Calculated properties

self-consistent phonons (a learned potential corrected by r2SCAN, on DFT's structure as the potential relaxed it when warm) run on Ba3ZnON2 (space group P4/mmm) finished: vibrational free energy F_vib at T = 600 K (SCPH, r²SCAN-corrected ML potential) = -155.9 meV/atom, V(600 K) from SCPH with an ML potential corrected to r²SCAN = 22.62 Å3/atom, degree of anharmonicity at 600 K (SCPH, machine-learned potential corrected to r2SCAN) = 0.362